Calculated properties

We ran r2SCAN+U on ZrMoO$_4$ (space group I4$_1$/amd) and found that its density is 6.60 g/cm³ and its energy above competing phases is 46 meV/atom.
When SrNb (space group P4/nmm) is calculated with DFT-r2SCAN, the density is 3.99 g/cm³, the energy above competing phases is 51 meV/atom, the cohesive energy is 4.06 eV/atom and the states at Fermi level is 0.85 per eV per atom.
When RhSCl (space group R$\bar{3}$m) is calculated with DFT-r2SCAN, the density is 4.78 g/cm³, the energy above competing phases is -30 meV/atom and the cohesive energy is 4.00 eV/atom.
When Sb2F5 (space group Cmmm) is calculated with r2SCAN+rVV10, the density is 3.84 g/cm³, the energy above competing phases is 333 meV/atom, the cohesive energy is 3.49 eV/atom and the states at Fermi level is 0.13 per eV per atom.
We ran DFT-r2SCAN on Sn$_2$Si (space group C2/c) and found that its density is 4.84 g/cm³, its energy above competing phases is 54 meV/atom, its cohesive energy is 3.68 eV/atom and its states at Fermi level is 0.00 per eV per atom.
We ran r2SCAN+rVV10 on GaNbWS$_5$ (space group P3) and found that its density is 5.38 g/cm³, its energy above competing phases is 48 meV/atom and its cohesive energy is 5.17 eV/atom.
We ran SCAN on Cs$_4$SiI$_3$ (space group I$\bar{4}$3m) and found that its density is 3.60 g/cm³.
We ran DFT-PBEsol on Ca$_3$Fe$_2$B$_4$C$_4$AsP (space group Aea2) and found that its density is 3.94 g/cm³, its energy above competing phases is 74 meV/atom and its states at Fermi level is 0.20 per eV per atom.
When LiCo$_3$Ni$_4$H$_2$ (space group P$\bar{3}$m1) is calculated with DFT-r2SCAN, the density is 7.79 g/cm³, the energy above competing phases is 108 meV/atom, the cohesive energy is 3.94 eV/atom and the states at Fermi level is 0.80 per eV per atom.
We ran DFT-r2SCAN on Cu$_5$Si$_3$ (space group I4/mmm) and found that its density is 6.90 g/cm³, its energy above competing phases is 164 meV/atom, its cohesive energy is 4.08 eV/atom and its states at Fermi level is 0.31 per eV per atom.
When Tb2FeNiSi2 (space group Pmn21) is calculated with DFT-r2SCAN, the density is 7.74 g/cm³, the energy above competing phases is 44 meV/atom and the states at Fermi level is 0.47 per eV per atom.
When Pr$_2$Cd$_3$Sb$_4$ (space group Pnma) is calculated with r2SCAN+rVV10, the density is 6.62 g/cm³, the energy above competing phases is 18 meV/atom and the states at Fermi level is 0.07 per eV per atom.
When WZn3As4 (space group P3m1) is calculated with r2SCAN+rVV10, the density is 7.18 g/cm³, the energy above competing phases is 275 meV/atom, the cohesive energy is 3.11 eV/atom and the states at Fermi level is 0.28 per eV per atom.
We ran DFT-r2SCAN on Ba2NdTi3H3O6 (space group P63/mmc) and found that its density is 5.76 g/cm³, its energy above competing phases is 61 meV/atom and its states at Fermi level is 0.18 per eV per atom.
When Be$_2$PN$_3$ (space group Cmc2$_1$) is calculated with DFT-r2SCAN, the density is 3.23 g/cm³ and the cohesive energy is 5.39 eV/atom.
When Mo3Ag2Si5 (space group Cccm) is calculated with DFT-r2SCAN, the density is 6.43 g/cm³, the energy above competing phases is 580 meV/atom, the cohesive energy is 4.39 eV/atom and the states at Fermi level is 0.51 per eV per atom.
We ran DFT-r2SCAN on MnRhPt (space group Pmm2) and found that its density is 13.61 g/cm³, its cohesive energy is 5.22 eV/atom and its states at Fermi level is 0.71 per eV per atom.
We ran DFT-r2SCAN on TiMnGe (space group P$\bar{6}$2m) and found that its density is 6.37 g/cm³, its energy above competing phases is -100 meV/atom, its cohesive energy is 4.51 eV/atom and its states at Fermi level is 0.36 per eV per atom.
When Mn2O3 (space group C2/c) is calculated with r2SCAN+U, the density is 5.09 g/cm³. Experimentally, Mn2O3 (bixbyite, Tl2O3 type, Ia-3) has a density of 5.032 g/cm³ (298 K, X-ray density).
When CrSnSeO$_4$ (space group P1) is calculated with r2SCAN+U+rVV10, the density is 5.49 g/cm³ and the energy above competing phases is 65 meV/atom.
When YCrMoN$_4$ (space group Pmmn) is calculated with DFT-r2SCAN, the density is 6.07 g/cm³, the energy above competing phases is 124 meV/atom, the cohesive energy is 5.55 eV/atom and the states at Fermi level is 0.18 per eV per atom.
When BaSnSb$_2$S$_6$ (space group C2/c) is calculated with DFT-r2SCAN, the density is 4.12 g/cm³ and the energy above competing phases is 34 meV/atom.
When Na$_2$LaTi$_2$RuO$_9$ (space group P$\bar{3}$c1) is calculated with r2SCAN+U, the density is 5.12 g/cm³ and the energy above competing phases is 15 meV/atom.
When Y4CoSi2 (space group P-6) is calculated with DFT-r2SCAN, the density is 4.83 g/cm³, the energy above competing phases is 32 meV/atom, the cohesive energy is 4.96 eV/atom and the states at Fermi level is 0.51 per eV per atom.
When V$_3$In (space group Cmcm) is calculated with DFT-r2SCAN, the density is 7.11 g/cm³, the cohesive energy is 4.09 eV/atom and the states at Fermi level is 0.654 per eV per atom.
When YRuO4 (space group P2/c) is calculated with DFT-r2SCAN, the density is 5.84 g/cm³, the energy above competing phases is 23 meV/atom and the cohesive energy is 5.91 eV/atom.
When KCu$_2$F$_6$ (space group Ima2) is calculated with r2SCAN+rVV10, the density is 3.64 g/cm³, the energy above competing phases is 17 meV/atom, the cohesive energy is 3.72 eV/atom and the states at Fermi level is 0.13 per eV per atom.
When GeS3 (space group P1) is calculated with r2SCAN+rVV10, the density is 2.72 g/cm³, the energy above competing phases is 29 meV/atom and the cohesive energy is 3.59 eV/atom. When GeS3 (amorphous) is measured, the density is 2.5 g/cm³.
We ran r2SCAN+U on TiNb$_2$O$_4$ (space group P1) and found that its density is 5.43 g/cm³ and its energy above competing phases is 60 meV/atom.
We ran DFT-r2SCAN on Ag$_3$InHfO$_5$ (space group Cc) and found that its density is 7.77 g/cm³, its energy above competing phases is 37 meV/atom and its cohesive energy is 4.80 eV/atom.
When Ba$_3$SrZr$_2$Re$_2$O$_{12}$ (space group Pn$\bar{3}$m) is calculated with DFT-r2SCAN, the density is 7.47 g/cm³, the energy above competing phases is 23 meV/atom and the cohesive energy is 6.38 eV/atom.
We ran DFT-r2SCAN on InTiN2 (space group P-3m1) and found that its density is 5.59 g/cm³, its energy above competing phases is 312 meV/atom and its cohesive energy is 4.89 eV/atom.